Computed values

trigonal PbGe₃O₈ [P3̄m1] by r2SCAN+rVV10 → V/N 10.7 A^3/atom
trigonal CaSi₄O₉ [P321] by DFT-r2SCAN → V/N 10.9 A^3/atom
orthorhombic ordered Ga₁.₅Al₀.₅O₃ [Pna2₁] by DFT-r2SCAN → V/N 9.8 A^3/atom
Heusler Pd2HfSn [Fm-3m] by DFT-PBEsol → V/N 17.3 A^3/atom
ScCo2P2 [I4/mmm] by DFT-r2SCAN → V/N 12.7 A^3/atom
triclinic Zn₄In₃GaAs₄Te₄ [P1] by r2SCAN+rVV10 → V/N 27.4 A^3/atom
PbCu16In8B7Se31Cl [P1] by r2SCANh → V/N 21.1 A^3/atom
K2SeCl4 [I4/mmm] by r2SCAN+rVV10 → V/N 28.7 A^3/atom